Computed values

Q: What does GGA-PBEsol give for $\mathrm{H_{i}}$–$\mathrm{V_{Ta}}$ in hexagonal TaSi$_{2}$ [#180] (remark: not checked against measurements)?
A: The relative formation energy of H (most stable site = 0) under extreme Ta-rich conditions, at which a native defect forms at no energy cost is 3.63 eV, the relative formation energy of H (most stable site = 0) under extreme Si-rich conditions, at which a native defect forms at no energy cost is 0.00 eV and the formation energy above that of the most favorable H site, for chemical potentials at the middle of their allowed range is 1.56 eV.